First-principles data

Formula & Symmetry & System & Method & Remark & Result \\
\hline
WAu & Pm-3m & - & TPSS & - & density of states N(E) averaged over approximately E$_{F}$ ± 0.4 eV 1.147 states/eV per atom; ΔH$_{mix}$ from the Im-3m end members W and Au 788.1 meV/atom \\
MnCoBiSb$_{3}$ & Pm, #6 & - & PBE & - & density of states N(E) averaged over approximately E$_{F}$ ± 0.4 eV 0.560 states/eV per atom; spin polarisation near the Fermi level -27.48 %; largest local spin magnetic moment μ$_{spin}$ 2.535 Bohr magnetons \\
chromium monoboride & Cmcm, #63 & neutral vacant Cr site, 24-atom cell & r2SCAN & - & density of states N(E) averaged over approximately E$_{F}$ ± 0.4 eV 0.579 states/eV per atom \\
Fe$_{7}$Co$_{4}$Ni$_{3}$ & P4/mmm, #123 & Zn dopant on a Fe site (site 3 of 4), 14.3% Zn & optB88-vdW & - & density of states N(E) averaged over approximately E$_{F}$ ± 0.4 eV 0.997 states/eV per atom; spin polarisation near the Fermi level -63.96 %; total spin moment per cell 24.27 Bohr magnetons; largest local spin magnetic moment μ$_{spin}$ 2.704 Bohr magnetons \\
NaZnSb & P4/nmm & Ag substituting for Zn, 1 in 8 & r2SCAN & - & density of states N(E) averaged over approximately E$_{F}$ ± 0.4 eV 0.148 states/eV per atom \\
fluorite-type PtGa2 & Fm-3m & Au substituting for Pt, 1 in 8 & LDA & doubtful & density of states N(E) averaged over approximately E$_{F}$ ± 0.4 eV 0.435 states/eV per atom \\
InGa3N2As2 & Amm2 & neutral Ga vacancy (site 1 of 2), 32-atom cell & LDA & - & density of states N(E) averaged over approximately E$_{F}$ ± 0.4 eV 0.155 states/eV per atom \\
TiSnS$_{2}$Se$_{2}$ & P3m1, #156 & - & PBE+D3(BJ) & - & density of states N(E) averaged over approximately E$_{F}$ ± 0.4 eV 0.173 states/eV per atom; polycrystalline shear modulus in the Voigt-Reuss-Hill approximation 22.41 GPa; isotropic Young's modulus in the Voigt–Reuss–Hill (VRH) scheme 56.05 GPa; second-order elastic constant C$_{11}$ 119.1 GPa; second-order elastic constant C$_{12}$ 29.83 GPa; second-order elastic constant C$_{13}$ 13.03 GPa \\
LaB$_{2}$C$_{2}$ & P4/mbm, #127 & P dopant on a C site, 12.5% P & PBE & - & density of states N(E) averaged over approximately E$_{F}$ ± 0.4 eV 0.220 states/eV per atom \\
FeCoB & Ima2, #46 & neutral antisite Co on the Fe sublattice, under +1.5% of biaxial strain in the (001) plane ({100} on the underlying tetragonal axes), 24-atom cell & r2SCAN & - & density of states N(E) averaged over approximately E$_{F}$ ± 0.4 eV 0.533 states/eV per atom; spin polarisation near the Fermi level -54.77 %; total spin moment per cell 28.66 Bohr magnetons; largest local spin magnetic moment μ$_{spin}$ 2.501 Bohr magnetons \\
Ga3Ge2 & R-3m & - & PBE & - & density of states N(E) averaged over approximately E$_{F}$ ± 0.4 eV 0.437 states/eV per atom \\
Hf6C5 & C2/m & - & r2SCAN & - & density of states N(E) averaged over approximately E$_{F}$ ± 0.4 eV 0.207 states/eV per atom \\
SrPd$_{2}$PAs & P4mm, #99 & K dopant on a Sr site, 16.7% K & PBE & - & density of states N(E) averaged over approximately E$_{F}$ ± 0.4 eV 0.398 states/eV per atom \\
MoSi$_{3}$C$_{4}$ & P3m1, #156 & neutral antisite Si on the Mo sublattice, 32-atom cell & PW91 & doubtful: the average over energy may be far from the value at the Fermi level itself, and can even change the other way & density of states N(E) averaged over approximately E$_{F}$ ± 0.4 eV 0.220 states/eV per atom \\
MgAuGa & P31m & Ag substituting for Au (next to 6 Ga and 3 Mg), 1 in 9 & LDA & - & density of states N(E) averaged over approximately E$_{F}$ ± 0.4 eV 0.281 states/eV per atom \\
nickel diselenide & Pa-3, #205 & neutral antisite Ni on the Se sublattice, 24-atom cell & r2SCAN & - & density of states N(E) averaged over approximately E$_{F}$ ± 0.4 eV 0.680 states/eV per atom \\
TiAlSi & Fdd2, #43 & - & PBE & - & density of states N(E) averaged over approximately E$_{F}$ ± 0.4 eV 0.774 states/eV per atom \\
TiSnS$_{4}$ & C2/m, #12 & Ga dopant on a Ti site, 25% Ga & PBE+D3(BJ) & doubtful & density of states N(E) averaged over approximately E$_{F}$ ± 0.4 eV 0.303 states/eV per atom \\
C15b CaMgNi$_{4}$ & - & Au dopant on a Ni site, 1 in 16 & PBEsol & - & density of states N(E) averaged over approximately E$_{F}$ ± 0.4 eV 0.874 states/eV per atom \\
RhPtO$_{4}$ & P3m1, #156 & F dopant on an O site (site 2 of 4), 1 in 16 & PBE+D3(BJ) & - & density of states N(E) averaged over approximately E$_{F}$ ± 0.4 eV 0.516 states/eV per atom \\
WMoC & Pna2$_{1}$, #33 & - & PBE & - & density of states N(E) averaged over approximately E$_{F}$ ± 0.4 eV 0.534 states/eV per atom \\
TaWMo$_{2}$ & P2/m, #10 & Ti dopant on a W site, 12.5% Ti & PBE & - & density of states N(E) averaged over approximately E$_{F}$ ± 0.4 eV 0.510 states/eV per atom \\
Ti$_{4}$InAlC$_{2}$ & P-6m2, #187 & neutral vacant Ti site (site 2 of 2), 32-atom cell & PBE & - & density of states N(E) averaged over approximately E$_{F}$ ± 0.4 eV 0.528 states/eV per atom \\
delta′-dititanium nitride & - & - & WC & - & density of states N(E) averaged over approximately E$_{F}$ ± 0.4 eV 0.461 states/eV per atom \\